| Compound | Symmetry | Case | Method | Surface energy σ [J m⁻²] |
|---|---|---|---|---|
| HfTiSi4 | Amm2 | (010) surface, 5.4 Å film | GGA-PBE | 2.00 |